LAK on r2SCAN geometries predicts that a Ga atom (with a share of the trapped electrons; neighbours O at 1.89, 1.90 and 1.91 Å; nearest metal Ga at 2.37 Å; 2.28 Å from the defect) at interstitial H (charge -1; as a hydroxyl; nearest metals Ga at 2.3 Å, Ga at 2.6 Å, In at 2.9 Å, Ga at 2.9 Å and Zn at 3.0 Å) in melt-quenched amorphous InGaZnO4 (quench rate 270 K/ps) (remark: such values missed their lab check; a learned potential made the glass; metals trap two of the electrons, and in HSE06 such forms are almost never as stable as charge +1; includes a lasting rearrangement of the glass) has a ⁷¹Ga quadrupole coupling C_Q (eQV_zz/h) of -19.4 MHz and an EFG asymmetry parameter η of 0.28.